FrRb2Ga9 (I-4m2) | r2SCAN shifted to the HSE06 gap | refractive index in the long-wavelength limit 5.06 | high-frequency relative permittivity 25.6 | index of refraction n for 589 nm light 4.65 | zero-frequency electronic birefringence Δn(0) 0.427 | birefringence at 589 nm 1.315 | absorption threshold for vertical transitions at α = 1 μm⁻¹ 0.74 eV
C10H6N2O2 (P-1) | r2SCAN+rVV10 shifted to the HSE06 gap | refractive index in the long-wavelength limit 1.95 | high-frequency relative permittivity 3.79 | index of refraction n for 589 nm light 2.17 | zero-frequency electronic birefringence Δn(0) 0.758 | birefringence at 589 nm 1.202 | absorption threshold for vertical transitions at α = 1 μm⁻¹ 2.69 eV
SrTeSe2 (Cmc21) | r2SCAN+rVV10 shifted to the HSE06 gap | refractive index in the long-wavelength limit 2.94 | high-frequency relative permittivity 8.64 | index of refraction n for 589 nm light 3.27 | zero-frequency electronic birefringence Δn(0) 0.726 | birefringence at 589 nm 0.922 | absorption threshold for vertical transitions at α = 1 μm⁻¹ 0.98 eV
Li2HoBiS4 (P2/m) | r2SCAN shifted to the HSE06 gap | refractive index in the long-wavelength limit 2.67 | high-frequency relative permittivity 7.11 | index of refraction n for 589 nm light 2.88 | zero-frequency electronic birefringence Δn(0) 0.134 | birefringence at 589 nm 0.172 | Abbe value 10